crystal, space group, case, theory, remark, interstitial C–vacancy binding energy without zero-point correction (positive = attractive) [eV], "C–vacancy binding energy (relative to interstitial C, positive for attraction, with r2SCAN ZPE correction) [eV]"
Ta2N, P-31m, "C trapped at a vacancy of Ta, C next to 5 Ta, host N displaced off the lattice sites", r2SCAN+rVV10 on rescaled r2SCAN geometries, "not checked against measurements; the lowest interstitial has a host atom off its site, which may take a high barrier to reach; in the undisturbed crystal it would dissolve less, bind to vacancies more strongly and perhaps move faster", 0.18, 0.19